| Formula | Symmetry | System | Theory | Remark | Result |
|---|---|---|---|---|---|
| In5N3Sb2 | R-3m | - | HISS | - | calculated VBM–CBM gap 0.00 eV |
| Sn2HfO4 | P42/mbc | on the lattice of Sn2TiO4 | GGA-PBEsol | without LO-TO splitting | highest phonon wavenumber at q = 0 (without LO–TO splitting) 685 cm-1 |
| ZnSc4C2S | P-6m2 | - | PET-OMat-S (machine-learned potential) | - | C44 38.56 GPa; polycrystalline Poisson's ratio ν (Hill average) 0.232; longitudinal wave speed c_L in a polycrystal 6.335 km/s; v_t (polycrystal) 3.742 km/s; Debye temperature from elastic constants 484.7 K |
| Ba2ZrGeO6 | Fm-3m | - | GW (G0W0@r2SCAN) | - | calculated direct gap E_g,dir 5.820 eV |
| BaZnPH | P3m1 | - | MACE-MPA-0+D3(BJ) (machine-learned potential) | - | G_Hill 36.08 GPa; Hill-averaged Young's modulus 89.61 GPa; C11 120.1 GPa; C12 46.75 GPa; C13 31.43 GPa; C33 77.91 GPa |
| In4GaN4Sb | R3m | - | r²SCAN | - | softest optical mode frequency at q = 0 (negative if unstable) 22.98 cm-1 |
| Cu2TlAlSe4 | I-42m | - | DFT-LDA | - | mean atomic volume 22.5 Å³/atom |
| CsRb3Fe2O4 | Amm2 | - | r²SCAN | without LO-TO splitting | highest phonon wavenumber at q = 0 (without LO–TO splitting) 765 cm-1 |
| CuAgCdGeTe4 | I-4 | - | HISS | - | electron effective mass m* 0.10 m₀ |
| CsAgCaTe2 | I-4m2 | - | BLYP | - | hole effective mass m_h* harmonically averaged over directions 0.954 m₀ |
| In3AsSb2 | P3m1 | - | GGA-PBEsol | without LO-TO splitting | highest phonon wavenumber at q = 0 (without LO–TO splitting) 203 cm-1 |
| BeZn3S4 | P3m1 | - | GGA-PBEsol | - | ε_s 8.5 |
| Ba2CuAuO4 | C2/m | - | SevenNet-l3i5 (machine-learned potential) | without LO-TO splitting | highest phonon wavenumber at q = 0 (without LO–TO splitting) 547 cm-1 |
| Mo6PtRh | Pm-3 | - | PET-OMAD-S (machine-learned potential) | - | G_Hill 91.57 GPa; Hill-averaged Young's modulus 246.3 GPa; C11 458.5 GPa; C12 167.7 GPa; C44 66.60 GPa; polycrystalline Poisson's ratio ν (Hill average) 0.345 |
| LiBeP | P63/mmc | - | GGA-PBEsol | - | softest optical mode frequency at q = 0 (negative if unstable) 122.4 cm-1; mean clamped-ion dielectric constant 10.75; isotropic average of the lattice thermal conductivity tensor at 300 K 6.312 W/(m K); lattice thermal conductivity perpendicular to the c axis at 300 K 8.449 W/(m K); isotropic average of the lattice thermal conductivity tensor at 300 K in the absence of isotopic disorder 6.394 W/(m K); long-wavelength index of refraction (isotropic average) 3.279 |
| Cu2ZnSiS2Se2 | Fmm2 | - | r²SCAN | without LO-TO splitting | highest phonon wavenumber at q = 0 (without LO–TO splitting) 458 cm-1 |
| TiV2Co6Sn3 | Immm | at 8 GPa | PET-OMat-S (machine-learned potential) | without LO-TO splitting | highest phonon wavenumber at q = 0 (without LO–TO splitting) 283 cm-1 |
| SrPbSb2O4Cl2 | Amm2 | - | MACE-MPA-0+D3(BJ) (machine-learned potential) | - | formation energy from the elements -1.95 eV per atom |
| Mn2RhGe | P4/mmm | - | r²SCAN | - | DOS within ~0.2 eV of E_F 0.454 states/eV per atom; average Fermi velocity 4.575 10⁵ m/s; DOS spin polarization near E_F -37.85 %; maximum local spin moment 3.845 μB |
| TiRuFeGe | F-43m | - | PET-OMat-S (machine-learned potential) | - | longitudinal wave speed c_L in a polycrystal 6.453 km/s; v_t (polycrystal) 3.563 km/s; Debye temperature from elastic constants 500.4 K |
| CaYCuGa | F-43m | - | HSE | - | mean atomic volume 22.8 Å³/atom |
| wurtzite Si0.5Ge0.5 | - | -2.4% biaxial strain in the (0001) plane | r²SCAN | - | calculated direct gap E_g,dir 1.234 eV |
| AlTe (aluminium monotelluride) | P-3m1 | - | rVV10 | - | calculated direct gap E_g,dir 0.897 eV |
| BaCo2GeP | I4mm | - | MACE-MPA-0 (machine-learned potential) | without LO-TO splitting | highest phonon wavenumber at q = 0 (without LO–TO splitting) 360 cm-1 |
| Mo3Ta2NbC6 | P-3m1 | - | HSE | doubtful: it includes the strain energy of another functional's geometry | formation energy from the elements -0.27 eV per atom |
| ordered K0.5Rb0.5Au | P4/mmm | - | PET-OMAD-S (machine-learned potential) | - | G_Hill 9.21 GPa; Hill-averaged Young's modulus 23.23 GPa; C11 23.66 GPa; C12 11.77 GPa; C13 11.00 GPa; C33 32.20 GPa |
| AuAg4 | Immm | - | AM05 | without LO-TO splitting | highest phonon wavenumber at q = 0 (without LO–TO splitting) 184 cm-1 |
| Ir4P4TeSe3 | R3 | on the lattice of Ir4As4TeSe3 | PET-OMAD-S (machine-learned potential) | - | softest optical mode frequency at q = 0 (negative if unstable) 106.0 cm-1 |
| CsCa4P2As | P4/mmm | - | PET-MAD-S 1.6 (machine-learned potential) | - | formation energy from the elements -1.09 eV per atom |
| Pb2SiGe2 | Cm | - | GGA-PBEsol | - | mean atomic volume 28.5 Å³/atom |
| ZnAg3Zr4Bi4 | I4mm | - | PET-OMat-S (machine-learned potential) | - | bulk modulus B_0 64 GPa |
| HgZn5S4Te2 | R3 | +4.5% shear strain between [11-20] and [0001] | r²SCAN | without LO-TO splitting | highest phonon wavenumber at q = 0 (without LO–TO splitting) 313 cm-1 |